{"formula": "α-quartz SiO₂", "case": "native Si interstitial, charge +1, spin 1/2, about C1 symmetry, nucleus: O with 2 Si at 1.61 to 1.63 Å, 1.61 Å from the atom with the most spin", "xc": "HSE06", "remark": "the state is in doubt", "isotropic hyperfine interaction with the oxygen-17 nucleus [MHz]": -5.39, "axial component of the ¹⁷O hyperfine tensor, (A∥ − A_iso)/2 [MHz]": -11.9, "¹⁷O NQCC [MHz]": -4.30, "η_EFG": 0.39, "local spin population from Voronoi analysis [electrons]": 0.069, "l = 0 projected spin population in the atom's PAW sphere [electrons]": 0.001}
{"formula": "orthorhombic HfO₂", "sg": "Pca2₁, #29", "case": "vacancy–vacancy complex (Va_O–Va_O), charge +1, spin 1/2, on the O site with 3 Hf at a mean 2.10 Å and the O site with 4 Hf at a mean 2.18 Å, about C1 symmetry, nucleus: O with 4 Hf at 2.12 to 2.29 Å, 2.12 Å from the atom with the most spin", "xc": "r2SCAN on HSE06 geometries", "remark": "the electron may be partly the host's own; in a test radical the isotropic part was over 25% off the all-electron value", "isotropic hyperfine interaction with the oxygen-17 nucleus [MHz]": -11.0, "axial component of the ¹⁷O hyperfine tensor, (A∥ − A_iso)/2 [MHz]": -1.88}